Computed values

formula	symmetry	case	theory	magnetic moment per atom [μB/atom]
CrRh4	I4/m	-3% biaxial strain in the (001) plane	MS-B86bl	0.37